Computed values

β-Sn3N4 (space group P63/m), neutral Sn vacancy, 28-atom cell
functional: GGA-PBE
avg. 1NN radial relaxation around the defect (+ outward, − inward): 0.120 Å
maximum atomic displacement in the host lattice: 0.627 Å

Mn-Fe-Ni compound MnFe₂Ni₅ (space group C222, No. 21), neutral Ni-site vacancy (site 1 of 4), supercell of 32 atoms
functional: GGA-PBEsol
avg. 1NN radial relaxation around the defect (+ outward, − inward): -0.026 Å
maximum atomic displacement in the host lattice: 0.105 Å

chalcopyrite silver indium selenide (space group I4̄2d, No. 122), neutral In-site vacancy, supercell of 32 atoms
functional: r²SCAN
avg. 1NN radial relaxation around the defect (+ outward, − inward): -0.161 Å
maximum atomic displacement in the host lattice: 0.238 Å

gallium aluminum nitride GaAl₂N₃ (space group Cmc2₁, No. 36), neutral N-site vacancy (site 3 of 3), supercell of 48 atoms
functional: GGA-PBEsol
avg. 1NN radial relaxation around the defect (+ outward, − inward): -0.019 Å
maximum atomic displacement in the host lattice: 0.114 Å

GaBPAs (space group P3m1), neutral P-on-B antisite, 36-atom cell
functional: r²SCAN
avg. 1NN radial relaxation around the defect (+ outward, − inward): 0.277 Å
maximum atomic displacement in the host lattice: 0.366 Å

CdZnS2 (space group P3m1), neutral Zn vacancy, 36-atom cell
functional: r²SCAN
avg. 1NN radial relaxation around the defect (+ outward, − inward): 0.063 Å
maximum atomic displacement in the host lattice: 0.233 Å

hafnium titanium silicide HfTiSi₂ (space group P2₁/m, No. 11), neutral Ti-site vacancy, supercell of 32 atoms
functional: GGA-PBE
avg. 1NN radial relaxation around the defect (+ outward, − inward): -0.062 Å
maximum atomic displacement in the host lattice: 0.110 Å

Si₅Ge₇N₁₆ (space group P1, No. 1), neutral N-site vacancy (site 15 of 16), supercell of 28 atoms
functional: GGA-PBE
avg. 1NN radial relaxation around the defect (+ outward, − inward): -0.102 Å
maximum atomic displacement in the host lattice: 0.238 Å

titanium orthosilicate (TiSiO₄) (space group F4̄3m, No. 216), neutral Ti-site vacancy, supercell of 24 atoms
functional: GGA-PBE
avg. 1NN radial relaxation around the defect (+ outward, − inward): 0.135 Å
maximum atomic displacement in the host lattice: 0.759 Å

scandium indium nitride ScInN₂ (space group Pmm2, No. 25), neutral In-site vacancy (site 3 of 3), supercell of 24 atoms
functional: GGA-PBEsol
avg. 1NN radial relaxation around the defect (+ outward, − inward): 0.136 Å
maximum atomic displacement in the host lattice: 0.169 Å

manganese chromite (MnCr₂O₄) (space group F4̄3m, No. 216), neutral O-site vacancy (site 2 of 2), supercell of 28 atoms
functional: GGA-PBEsol
avg. 1NN radial relaxation around the defect (+ outward, − inward): -0.097 Å
maximum atomic displacement in the host lattice: 0.283 Å

Ga8Te3Se3S2 (space group P3m1), neutral Te vacancy (site 1 of 3), 48-atom cell
functional: PBE+D3(BJ)
avg. 1NN radial relaxation around the defect (+ outward, − inward): -0.547 Å
maximum atomic displacement in the host lattice: 0.557 Å

LaIr3Ge2 (space group P6/mmm), neutral Ge vacancy, 36-atom cell
functional: r²SCAN
avg. 1NN radial relaxation around the defect (+ outward, − inward): -0.007 Å
maximum atomic displacement in the host lattice: 0.108 Å

KCoMnAs2 (space group I-4m2), neutral Mn vacancy, 25-atom cell
functional: GGA-PBEsol
remark: doubtful
avg. 1NN radial relaxation around the defect (+ outward, − inward): -0.275 Å
maximum atomic displacement in the host lattice: 0.304 Å

scandium indium aluminum oxide ScIn₂AlO₆ (space group R3, No. 146), neutral antisite In on the Al sublattice, supercell of 40 atoms
functional: GGA-PBEsol
avg. 1NN radial relaxation around the defect (+ outward, − inward): 0.171 Å
maximum atomic displacement in the host lattice: 0.205 Å

Ni₂Zn₂SbAs (space group P4mm, No. 99), neutral Zn-site vacancy, supercell of 24 atoms
functional: GGA-PBEsol
avg. 1NN radial relaxation around the defect (+ outward, − inward): -0.066 Å
maximum atomic displacement in the host lattice: 0.222 Å

Y-Pt-Cd compound YPtCd (space group I4mm, No. 107), neutral Cd-site vacancy, supercell of 27 atoms
functional: GGA-PBEsol
avg. 1NN radial relaxation around the defect (+ outward, − inward): -0.082 Å
maximum atomic displacement in the host lattice: 1.091 Å

Ta-Nb-Al compound TaNbAl₆ (space group Cmmm, No. 65), neutral antisite Nb on the Ta sublattice, 32-atom supercell at -0.75% (010) epitaxial strain, {001} in tetragonal indexing
functional: GGA-PBEsol
avg. 1NN radial relaxation around the defect (+ outward, − inward): 0.001 Å
maximum atomic displacement in the host lattice: 0.004 Å

NdRh2Si2 (space group I4/mmm), neutral Rh vacancy, 25-atom cell
functional: GGA-PBEsol
avg. 1NN radial relaxation around the defect (+ outward, − inward): -0.180 Å
maximum atomic displacement in the host lattice: 0.189 Å

hafnium niobium carbide HfNb₃C₄ (space group R3̄m, No. 166), neutral Nb-site vacancy (site 1 of 2), supercell of 32 atoms
functional: GGA-PBEsol
avg. 1NN radial relaxation around the defect (+ outward, − inward): 0.049 Å
maximum atomic displacement in the host lattice: 0.061 Å

Pd₂Pt₂GeSi₃ (space group Pm, No. 6), neutral Pt-site vacancy (next to 2 Ge, 4 Pd and 4 Si), supercell of 32 atoms
functional: GGA-PBE
avg. 1NN radial relaxation around the defect (+ outward, − inward): -0.095 Å
maximum atomic displacement in the host lattice: 0.207 Å

lanthanum ruthenium phosphide LaRu₂P₂ (space group I4/mmm, No. 139), neutral antisite Ru on the La sublattice, supercell of 25 atoms
functional: GGA-PBE
avg. 1NN radial relaxation around the defect (+ outward, − inward): 0.015 Å
maximum atomic displacement in the host lattice: 0.196 Å

Mg4HfTiO8 (space group P2221), neutral O vacancy (site 2 of 4), 28-atom cell
functional: r²SCAN
avg. 1NN radial relaxation around the defect (+ outward, − inward): 0.012 Å
maximum atomic displacement in the host lattice: 0.055 Å

In3P2As (space group P3m1), neutral As vacancy, 24-atom cell
functional: GGA-PBEsol
avg. 1NN radial relaxation around the defect (+ outward, − inward): -0.192 Å
maximum atomic displacement in the host lattice: 0.338 Å

Pd-Pb compound PdPb₂ (space group I4/mcm, No. 140), neutral Pd-site vacancy, supercell of 24 atoms
functional: r²SCAN
avg. 1NN radial relaxation around the defect (+ outward, − inward): -0.004 Å
maximum atomic displacement in the host lattice: 0.041 Å

PtSeS (space group P3m1, No. 156), neutral antisite S on the Se sublattice (site 2 of 3), supercell of 36 atoms
functional: r²SCAN+D3(BJ)
avg. 1NN radial relaxation around the defect (+ outward, − inward): -0.031 Å
maximum atomic displacement in the host lattice: 0.075 Å

Y-Hf-Fe compound YHfFe₄ (space group F4̄3m, No. 216), neutral Y-site vacancy, supercell of 24 atoms
functional: GGA-PBEsol
avg. 1NN radial relaxation around the defect (+ outward, − inward): -0.082 Å
maximum atomic displacement in the host lattice: 0.328 Å

Sn3Ge3N8 (space group R-3m), neutral Ge-on-Sn antisite, 28-atom cell
functional: GGA-PBEsol
avg. 1NN radial relaxation around the defect (+ outward, − inward): -0.095 Å
maximum atomic displacement in the host lattice: 0.098 Å

Zn₆S₅Se (space group P3m1, No. 156), neutral Zn-site vacancy (site 5 of 6), supercell of 36 atoms
functional: GGA-PBE
avg. 1NN radial relaxation around the defect (+ outward, − inward): -0.151 Å
maximum atomic displacement in the host lattice: 0.185 Å

hafnium zirconium oxide HfZr₃O₈ (space group I4̄2m, No. 121), neutral antisite Hf on the Zr sublattice (site 2 of 2), supercell of 24 atoms
functional: GGA-PBEsol
avg. 1NN radial relaxation around the defect (+ outward, − inward): -0.016 Å
maximum atomic displacement in the host lattice: 0.017 Å

willemite-II silicon nitride, neutral Si-site vacancy, supercell of 28 atoms
functional: GGA-PBEsol
avg. 1NN radial relaxation around the defect (+ outward, − inward): 0.122 Å
maximum atomic displacement in the host lattice: 0.160 Å

sodium rhenium oxide Na₅ReO₆ (space group C2/m, No. 12), neutral Na-site vacancy (site 1 of 3), supercell of 36 atoms
functional: GGA-PBE
avg. 1NN radial relaxation around the defect (+ outward, − inward): 0.069 Å
maximum atomic displacement in the host lattice: 0.339 Å